formula  space group  functional  lowest Γ-point optical phonon frequency from a machine-learned potential (negative if imaginary) [cm-1]  MLIP highest zone-center phonon frequency without the non-analytical correction [cm-1]  MLIP-predicted frequency of the softest cell-doubling mode (negative for an unstable mode) [cm-1]  imaginary soft-mode frequency from an ML potential (most negative value, 0 if none) [cm-1]  MLIP maximum phonon frequency [cm-1]  MLIP-predicted mean phonon wavenumber [cm-1]
Sc3Al5O12  Ia-3d, #230  a learned potential, harmonic, on a structure that the potential relaxed and DFT didn't  142  941  138  0  941  461
ZnAlSbTe  Pmn21  a learned potential, harmonic, on a structure that the potential relaxed and DFT didn't  51  344  33  0  347  167
SrZrGeO5  C2/c, #15  a learned potential, harmonic, on a structure that the potential relaxed and DFT didn't  51  878  35  0  886  364
InSbS3  P21/m, #11  a learned potential, harmonic, on a structure that the potential relaxed and DFT didn't  25  310  11  0  317  172
SiSeS  P21/c  a learned potential, harmonic, on a structure that the potential relaxed and DFT didn't  58  601  25  0  611  269
Sr2(O2)F2  C2/m, #12  a learned potential, harmonic, on a structure that the potential relaxed and DFT didn't  96  848  64  0  852  259